Computed values

Formula, Symmetry, Case, Functional, Remark, m_e* [mₑ], measured
rutile (TiO2), -, +2.25% shear strain between [100] and [001], GFN1-xTB (tight binding), -, 1.15, "unstrained TiO2 (anatase, I41/amd): electron mass 1 m_e (single crystal)"
Li6PAs, "P-6m2, #187", +3% biaxial strain in the (10-10) plane, AM05, -, 0.30, -
GaB2N2P, "Cm, #8", -, rVV10, doubtful, 0.46, -
Ta2LuYO8, "C2, #5", -1.2% biaxial strain in the (001) plane, DFT-r2SCAN, -, 1.53, -
ZnSn2O5, Cmcm, -, DFT-PBEsol, -, 0.20, -
B2Te5, "I4/m, #87", -, DFT (LDA), -, 0.33, -
SiGe, "Imm2, #44", -, vdW-DF2, -, 0.25, -
GeSn2N4, "P21/m, #11", -, DFT-PBEsol, -, 0.13, -
ScInO3, "R32, #155", -, DFT (LDA), -, 0.35, -
TaLuO4, "Immm, #71", -, DFT-PBEsol, -, 1.48, -
Mo3WS4Se4, "P3m1, #156", +1% biaxial strain in the (0001) plane, r2SCAN+rVV10, -, 0.57, -
SnHfSeS3, -, ultrathin sheet, revPBE, -, 0.34, -
InAl3B2N6, Cm, -, rev-vdW-DF2, -, 0.45, -
Ge2ZrHfO6, "P4/mmm, #123", -, DFT-PBEsol, doubtful, 0.27, -
thortveitite-type In2Si2O7, -, "+3% biaxial strain in the (100) plane, other dimensions held", DFT (LDA), -, 0.34, -
Fe3LaB4O12, "R32, #155", +0.75% biaxial strain in the (0001) plane, DFT-PBEsol, not the ground state; doubtful, 6.45, -
SnGeTi2O8, Pmmm, "+1.6% uniaxial strain along [001], other dimensions held", DFT-PBEsol, -, 0.50, -
GaIn3TeSe3, "Cm, #8", -1% uniaxial strain along [001], DFT (LDA), doubtful: the gap is so narrow that the bands may be inverted, 0.06, -
InScN2, "P4/mmm, #123", -, DFT-PBE, -, 0.09, -
Al5GaAs6, "Pmm2, #25", +1.5% biaxial strain in the (001) plane, DFT-PBE, -, 0.09, -
TiSi3C4, "P3m1, #156", -, DFT-PBEsol, doubtful, 1.14, -
Sr2TiMnO6, Fm-3m, -, DFT-PBE, not the ground state, 0.54, -
In2AuLiSe4, "I-4, #82", -, DFT-PBE, -, 0.06, -
hexagonal diamond Si, "P63/mmc, #194", "+1% biaxial strain in the (10-10) plane, other dimensions held", DFT (LDA), doubtful: the gap is so narrow that the bands may be inverted, 0.27, unstrained Si (phase not stated): electron mass 0.19 m_e (light electrons (smaller of two masses))